Compound & Space group & Case & Functional & Remark & Result \\
\hline
ThCr2Si2-type YIr$_{2}$Si$_{2}$ & - & - & TASK & not checked against measurements & G/A (ballistic) across (001) 0.528 ×10¹⁵ S/m²; G/A (ballistic) across (100) 0.385 ×10¹⁵ S/m²; G/A (ballistic) across (110) 0.366 ×10¹⁵ S/m²; G/A (ballistic) across (101) 0.409 ×10¹⁵ S/m²; G/A (ballistic) across (111) 0.390 ×10¹⁵ S/m²; average Sharvin conductance per unit area over all plane orientations 0.435 ×10¹⁵ S/m² \\
BaCuBi & P63/mmc & r2SCAN structure & LAK & without dispersion, so weakly bound layers or chains may lie too far apart; its Fermi surface is small, so slight doping could change this greatly; it has a gap, or nearly one, in some functional, so may be no metal & G/A (ballistic) across (0001) 0.00368 ×10¹⁵ S/m²; G/A (ballistic) across (10$\bar{1}$0) 0.00650 ×10¹⁵ S/m²; G/A (ballistic) across (11$\bar{2}$0) 0.00653 ×10¹⁵ S/m²; G/A (ballistic) across (10$\bar{1}$1) 0.00619 ×10¹⁵ S/m² \\